Simulation summary

* ordered Ba0.25Ca0.75S in Pm-3m, No. 221: AM05 energy of mixing ΔE_mix (reference states: CaS and BaS, both in space group Fm-3m) 109.4 meV atom⁻¹
* ordered Ba0.75Ca0.25S in Pm-3m, No. 221: DFT-PBEsol (remark: doubtful: the cell and its end members may not have kept one structure) energy of mixing ΔE_mix (reference states: CaS and BaS, both in space group Fm-3m) 78.23 meV atom⁻¹